4H-SiC/SiO2 heterostructure formed on the polar faces, Si atom (bonded to 4 O at 1.56 to 1.81 Å; 3.0 Å from the defect's centre; 4.8 Å into the amorphous SiO2 from the interface at the C face (000-1) of 4H-SiC) at an O vacancy (charge +2; 2.5 Å into the amorphous SiO2 from the interface at the C face (000-1) of 4H-SiC) in a stack by r²SCAN ΔSCF on HSE06 geometries (remark: atoms' shifts narrowly missed their lab check; one small model of the interface; atoms move off their sites; the frozen core made Si's shifts 12% too large in test molecules; includes this model's interface dipole; not converged with the cell's size) → core-level Si 2p binding-energy shift (relative to the mean line inside the 4H-SiC without the defect) 4.67 eV
crystalline Si(001) with a nitrided SiO2 overlayer, Si atom (bonded to 1 O at 1.67 Å, 1 N at 1.71 Å and 2 Si at 2.34 Å; bonded to the added N; 1.2 Å into the Si from the interface) at a regular Si-Si bond with added NH (charge 0; 0.8 Å into the Si from the interface) in a stack by PBEsol ΔSCF on HSE06 geometries (remark: atoms' shifts narrowly missed their lab check; one small model of the interface; the frozen core made Si's shifts 12% too large in test molecules) → core-level Si 2p binding-energy shift (relative to the same atom without the defect) 0.28 eV, initial-state part of the Si 2p shift (relative to the same atom without the defect) -0.05 eV, final-state (screening) part of the Si 2p shift (relative to the same atom without the defect) 0.33 eV
Si4O5N2 film on the Si(001) substrate, Si atom (bonded to 2 O at 1.64 to 1.67 Å, 1 N at 1.73 Å and 1 Si at 2.42 Å; 1.5 Å from the defect's centre; 1.5 Å into the amorphous Si4O5N2 from the interface) at an N vacancy (charge 0; spin moment 1 μB; 0.4 Å into the amorphous Si4O5N2 from the interface) in a stack by PBEsol ΔSCF on HSE06 geometries (remark: atoms' shifts narrowly missed their lab check; one small model of the interface; the mean of any spin-split line; the frozen core made Si's shifts 12% too large in test molecules) → core-level Si 2p binding-energy shift (relative to the same atom without the defect) -0.46 eV